First-principles data

PW6B95-D3(BJ)//ωB97X-D3(BJ) gives the bimolecular gas-phase exchange Ta(CH$_3$O)$_5$ + SiH$_2$Cl$_2$ → Ta(CH$_3$O)$_4$Cl + SiH$_2$ClOCH$_3$ (remark: not checked against measurements) a transition-state enthalpy at 298 K (relative to the separated reactants, singlet path, step 2 of 2) of -40.6 kJ/mol.
PBE0-D3(BJ)//ωB97X-D3(BJ) gives the gas-phase oxygen transfer Ir(CH2CHCH2)(CO)2 + N2O → IrO(CH2CHCH2)(CO)2 + N2 (remark: the same calculation in ωB97M-V missed its lab check on activation energies; a far lower saddle may exist) a transition-state enthalpy at 298 K (relative to the separated reactants, singlet path, step 2 of 2) of 194.5 kJ/mol.
ωB97M-V//ωB97X-D3(BJ) gives the gas-phase ligand exchange Ni(Me-amd)2 + BH3 → NiH(Me-amd) + BH2N(C(CH3)(NCH3))(CH3) (Me-amd: N,N'-dimethylacetamidinate) (remark: not checked against measurements; spin-contaminated) a transition-state enthalpy at 298 K (relative to the separated reactants, singlet path, step 1 of 2) of -121.1 kJ/mol.
PBE0-D3(BJ)//ωB97X-D3(BJ) predicts that the gas-phase ligand exchange TaH(CH3)2Cl2 + BH3 → TaH2(CH3)Cl2 + BH2CH3 (remark: not checked against measurements) has a transition-state enthalpy at 298 K (relative to the separated reactants, singlet path, step 2 of 2) of -124.1 kJ/mol.
r²SCAN-D4//ωB97X-D3(BJ) gives the gas-phase oxidative addition of SiH$_4$ to Mo(CH$_2$CHCHCH$_2$)$_2$ to form MoH(CH$_2$CHCHCH$_2$)$_2$(SiH$_3$) (remark: the same calculation in ωB97M-V missed its lab check on activation energies; a lower saddle may exist; part of the path wasn't followed, so the barrier may be higher) a transition-state enthalpy at 298 K (relative to the separated reactants, triplet path) of -10.9 kJ/mol.
r²SCAN-D4//ωB97X-D3(BJ) predicts that the gas-phase oxidative addition Mo(CH2CHCHCH2)2 + H2 → MoH2(CH2CHCHCH2)2 (remark: the same calculation in ωB97M-V missed its lab check on activation energies; a lower saddle may exist) has a transition-state enthalpy at 298 K (relative to the separated reactants, triplet path, step 2 of 2) of 8.8 kJ/mol.
PBE0-D3(BJ)//ωB97X-D3(BJ) gives the bimolecular gas-phase exchange TiBr$_4$ + Ga(CH$_3$)$_3$ → Ti(CH$_3$)Br$_3$ + Ga(CH$_3$)$_2$Br (remark: not checked against measurements) a transition-state enthalpy at 298 K (relative to the separated reactants, singlet path, step 1 of 2) of -3.8 kJ/mol.
r²SCAN-D4//ωB97X-D3(BJ) predicts that the gas-phase abstraction HfF4 + SiCl3 → HfF3 + SiCl3F (remark: the same calculation in ωB97M-V missed its lab check on activation energies; the saddle lies below the separated products; part of the path wasn't followed, so the barrier may be higher; strong spin-orbit coupling is left out) has a transition-state enthalpy at 298 K (relative to the separated reactants, doublet path) of 15.2 kJ/mol.
PBE0-D3(BJ)//ωB97X-D3(BJ) gives the gas-phase oxidative addition Pt(acac)2 + CH4 → PtH(acac)2(CH3) (acac: acetylacetonate) (remark: the same calculation in ωB97M-V missed its lab check on activation energies) a transition-state enthalpy at 298 K (relative to the separated reactants, singlet path, step 2 of 2) of 154.2 kJ/mol.
r²SCAN-D4//ωB97X-D3(BJ) gives the gas-phase silylation Pt(CH$_3$)$_2$(1,5-C8H12) + SiH$_2$Cl$_2$ → Pt(SiHCl$_2$)(CH$_3$)(1,5-C8H12) + CH$_4$ (cod: 1,5-cyclooctadiene) (remark: not checked against measurements) a transition-state enthalpy at 298 K (relative to the separated reactants, singlet path, step 1 of 2) of 45.7 kJ/mol.
ωB97M-V//ωB97X-D3(BJ) predicts that the gas-phase ligand exchange Ru(EtCp)(dmpd) + AlCl3 → Ru(dmpd)Cl + Al(EtCp)Cl2 (dmpd: 2,4-dimethylpentadienyl) (remark: not checked against measurements; a lower saddle may exist) has a transition-state enthalpy at 298 K (relative to the separated reactants, singlet path, step 1 of 2) of 37.9 kJ/mol.
r²SCAN-D4//ωB97X-D3(BJ) predicts that the gas-phase insertion VOCl3 + SiCl2 → VO(SiCl3)Cl2 (remark: the same calculation in ωB97M-V missed its lab check on activation energies; part of the path wasn't followed, so the barrier may be higher) has a transition-state enthalpy at 298 K (relative to the separated reactants, singlet path) of -6.2 kJ/mol.
PBE0-D3(BJ)//ωB97X-D3(BJ) gives the gas-phase ligand exchange MoO2Br2 + TiCl4 → MoO2BrCl + TiBrCl3 (remark: not checked against measurements; a lower saddle may exist) a transition-state enthalpy at 298 K (relative to the separated reactants, singlet path, step 1 of 2) of 25.0 kJ/mol.
r²SCAN-D4//ωB97X-D3(BJ) gives the gas-phase ligand exchange Cu(acac)2 + Al(C2H5)3 → Cu(C2H5)(acac) + Al(C2H5)2(acac) (acac: acetylacetonate) (remark: not checked against measurements; a far lower saddle may exist) a transition-state enthalpy at 298 K (relative to the separated reactants, doublet path, step 2 of 2) of -79.9 kJ/mol.
PW6B95-D3(BJ)//ωB97X-D3(BJ) predicts that the gas-phase reaction CoCp(CO)2 + Si(OCH3)(OSiH3)3 → Co(CH3O)(CO)2 + Si(OSiH3)3(cyclo[CHCHCHCHCH]) (second reactant: a molecular model of a methoxy group; surface modeled: silica) (remark: not checked against measurements) has a transition-state enthalpy at 298 K (relative to the separated reactants, singlet path, step 1 of 2) of 179.2 kJ/mol.
ωB97M-V//ωB97X-D3(BJ) predicts that the gas-phase ligand exchange Rh(EtCp)(CO)2 + AlH3 → RhH(CO)2 + AlH2(EtCp) (remark: not checked against measurements) has a transition-state enthalpy at 298 K (relative to the separated reactants, singlet path, step 1 of 2) of 12.0 kJ/mol.